Calculated properties

a single Rh adatom on bare RuAl(110), unreacted with the surface by r2SCAN+rVV10 (remark: this method missed its lab check; the program warned about an electronic state; the slab's magnetism may be an artefact) → single-atom adsorption strength relative to the gas-phase atom (higher = more strongly bound) 4.82 eV
isolated Ag adatom on clean m-HfO2(-111), non-reacted adsorption configuration by rev-vdW-DF2 (remark: the same calculation in r2SCAN+rVV10 missed its lab check) → single-atom adsorption strength relative to the gas-phase atom (higher = more strongly bound) 0.69 eV
a single Pt adatom on a free monolayer of MoS2, with one top S in 16 missing, unreacted with the surface by HSE06+D3(BJ)//r2SCAN+rVV10 (remark: the same calculation in r2SCAN+rVV10 missed its lab check) → single-atom adsorption strength relative to the gas-phase atom (higher = more strongly bound) 5.83 eV
single W adatom on bare bixbyite In2O3(111), any adsorbate–surface reaction included by DFT-PBEsol (remark: the same calculation in r2SCAN+rVV10 missed its lab check; it reacts with the surface, and a lower structure may well be missing) → single-atom adsorption strength relative to the gas-phase atom (higher = more strongly bound) 8.53 eV
isolated Al adatom on Ir(111), non-reacted adsorption configuration by r2SCAN+rVV10 (remark: this method missed its lab check) → single-atom adsorption strength relative to the gas-phase atom (higher = more strongly bound) 4.77 eV
single Al atom adsorbed on clean NiAl(110), non-reacted adsorption configuration by RPBE (remark: the same calculation in r2SCAN+rVV10 missed its lab check) → single-atom adsorption strength relative to the gas-phase atom (higher = more strongly bound) 2.78 eV
single Rh adatom on β-Si3N4(10-10) with 4.5 NH2 and 4.5 NH per nm², non-reacted adsorption configuration by DFT-PBEsol (remark: the same calculation in r2SCAN+rVV10 missed its lab check; an atom lies within the surface) → single-atom adsorption strength relative to the gas-phase atom (higher = more strongly bound) 2.96 eV
isolated Co adatom on Cu(111), non-reacted adsorption configuration by r2SCAN+rVV10 (remark: this method missed its lab check) → single-atom adsorption strength relative to the gas-phase atom (higher = more strongly bound) 3.14 eV
single Pt adatom on a WSe2 monolayer, non-reacted adsorption configuration by HSE06+D3(BJ)//r2SCAN+rVV10 (remark: the same calculation in r2SCAN+rVV10 missed its lab check) → single-atom adsorption strength relative to the gas-phase atom (higher = more strongly bound) 2.69 eV
single Rh adatom on monolayer h-BN, non-reacted adsorption configuration by r2SCAN+rVV10 (remark: this method missed its lab check) → single-atom adsorption strength relative to the gas-phase atom (higher = more strongly bound) 1.00 eV
single Rh adatom on bare wurtzite ZnO(10-10), non-reacted adsorption configuration by r2SCAN+rVV10 (remark: this method missed its lab check) → single-atom adsorption strength relative to the gas-phase atom (higher = more strongly bound) 2.34 eV
a single Ta adatom on Ti(0001), unreacted with the surface by DFT-PBEsol (remark: the same calculation in r2SCAN+rVV10 missed its lab check; the program warned about an electronic state; the slab's magnetism may be an artefact) → single-atom adsorption strength relative to the gas-phase atom (higher = more strongly bound) 6.87 eV
single Zn atom adsorbed on clean AlN(10-10), non-reacted adsorption configuration by HSE06+D3(BJ)//r2SCAN+rVV10 (remark: the same calculation in r2SCAN+rVV10 missed its lab check) → single-atom adsorption strength relative to the gas-phase atom (higher = more strongly bound) 1.04 eV
single Rh adatom on α-cristobalite SiO2(101) with 2.4 OSiMe3 and 2.4 OH per nm², non-reacted adsorption configuration by DFT-PBEsol (remark: the same calculation in r2SCAN+rVV10 missed its lab check; an atom lies within the surface; rests on an intact structure that is metastable against reacting with the surface) → single-atom adsorption strength relative to the gas-phase atom (higher = more strongly bound) 2.56 eV
isolated Au adatom on Mo(110), non-reacted adsorption configuration by DFT-PBEsol (remark: the same calculation in r2SCAN+rVV10 missed its lab check) → single-atom adsorption strength relative to the gas-phase atom (higher = more strongly bound) 4.07 eV
single Ta adatom on hydroxylated α-Al2O3(0001), with 15.3 bridging OH per nm², non-reacted adsorption configuration by rev-vdW-DF2 (remark: the same calculation in r2SCAN+rVV10 missed its lab check; rests on an intact structure that is metastable against reacting with the surface) → single-atom adsorption strength relative to the gas-phase atom (higher = more strongly bound) 1.46 eV